{"formula": "CaNiIn₂", "case": "(001)-oriented slab, ~8 Å thick, outermost In replaced by Al", "xc": "DFT (PBEsol)", "mean nearest-neighbor separation [Å]": 2.551, "vertical height h between the lowest and highest atoms [Å]": 5.965, "nearest-neighbour separation between a substitutional atom and the host film [Å]": 2.415}
{"formula": "TaIrZn2", "sg": "I-4m2", "case": "(100) surface, 6.3 Å film", "xc": "vdW-DF-C09", "workfunction [eV]": 4.1}
{"formula": "ZrMn₂B₂", "sg": "I4/mmm", "case": "(100) face, d_slab = 11.8 Å", "xc": "DFT-LDA", "remark": "doubtful: it includes the strain energy of another functional's geometry", "surface energy γ [J/m2]": 3.7}
{"formula": "Ga₄AlN₂P₃", "sg": "R3m", "case": "(11-20) face, d_slab = 7.2 Å", "xc": "r2SCAN meta-GGA", "calculated smallest valence-to-conduction band gap at the same k-point [eV]": 1.473}
{"formula": "Ga3Al5N7As", "sg": "Cm", "case": "neutral Li interstitial, 32-atom cell, from the pure elements", "xc": "rev-vdW-DF2", "remark": "doubtful: it includes the strain energy of another functional's geometry", "energy of formation [eV]": 1.7}
{"formula": "ZrCoGe", "sg": "Pnma", "case": "(001) face, d_slab = 10.7 Å", "xc": "DFT-LDA", "average DOS within approximately ±0.2 eV of the Fermi level [states/eV per atom]": 0.943}
{"formula": "KAuCl₂", "sg": "P6₃/mmc", "case": "(11-20) face, d_slab = 12.4 Å", "xc": "DFT (PBEsol)", "ionization potential (IP) [eV]": 5.9}
{"formula": "Ba₂LaRuO₆", "sg": "P-1", "case": "Sr_La defect, 1 of 4 replaced", "xc": "r2SCAN meta-GGA", "remark": "not the ground state", "total magnetization of the cell [μ_B]": 11, "maximum site-projected spin moment [μ_B]": 1.675}
{"formula": "Ag₃AsSe₄", "sg": "Pmn2₁", "case": "(100) face, d_slab = 15.9 Å", "xc": "r2SCAN meta-GGA", "ionization potential (IP) [eV]": 5.3}
{"formula": "HfPtS₃Se", "sg": "Pm", "case": "two-dimensional crystal, layer count 2", "xc": "rVV10", "electron effective mass m* [m₀]": 0.43}
{"formula": "Heusler LiNi₂Ge", "case": "neutral V_Ge defect, 32-atom supercell", "xc": "DFT (PBEsol)", "average DOS within approximately ±0.4 eV of the Fermi level [states/eV per atom]": 0.576}
{"formula": "PdZrWSe₆", "case": "neutral V_Se defect (site 2 of 6) in a sheet, 27 atoms per supercell, pure elements as reference", "xc": "HSE06 hybrid DFT", "remark": "doubtful: it includes the strain energy of another functional's geometry", "energy of formation [eV]": 1.0}
{"formula": "Sr₂ZrMnO₆", "sg": "Fm-3m", "xc": "MACE-MPA-0 (machine-learned potential)", "remark": "not the ground state", "Hill-averaged shear modulus GH [GPa]": 80.78, "polycrystalline Young's modulus (Hill) [GPa]": 205.1, "elastic stiffness constant C11 [GPa]": 273.7, "elastic stiffness constant C12 [GPa]": 85.77, "elastic stiffness constant C44 [GPa]": 73.03, "Voigt-Reuss-Hill Poisson ratio ν_VRH": 0.270}
{"formula": "Ti₃Ag₄", "sg": "I4/mmm", "xc": "r2SCAN meta-GGA", "average DOS within approximately ±0.4 eV of the Fermi level [states/eV per atom]": 0.559, "spin polarisation of the electronic states near the Fermi level [%]": 6.10, "maximum site-projected spin moment [μ_B]": 0.758}
{"formula": "TaWReS₆", "sg": "Cm", "case": "two-dimensional crystal, layer count 2", "xc": "r2SCAN meta-GGA", "calculated band gap [eV]": 0.9}
{"formula": "Ca₂Ag₄ZnGa₃", "sg": "C222", "case": "In_Ga defect (4-fold site), 1 of 9 replaced", "xc": "MACE-MPA-0 (machine-learned potential)", "substitution energy E_sub [eV]": 0.0}